Au at the Pb position in rhombohedral lead zirconate titanate 50/50 (Pb2ZrTiO6) (R3m) (at the 3a Wyckoff position with 9 O nearest neighbours, average distance 2.77 Å) was studied in DD-RSH-CAM (remark: this charge state isn't settled), where its dNN(Au–O) at q = +3 equals 1.97 Å, its off-center displacement of Au (charge state +3) equals 1.63 Å, its dNN(Au–O) at q = +1 equals 1.98 Å, its off-center displacement of Au (charge state +1) equals 1.46 Å, its dNN(Au–O) at q = -1 equals 2.63 Å and its off-center displacement of Au (charge state -1) equals 0.29 Å.